Computed values

Ag4AsSe5 (#79) by r²SCAN → mean Bader basin volume (Ag) 18.2 Å³, mean Bader basin volume (As) 17.4 Å³, mean Bader basin volume (Se) 23.8 Å³
Ba2Au3ZnGe4 (#115) by r²SCAN → states at Fermi level with spin-orbit coupling 0.38 per eV per atom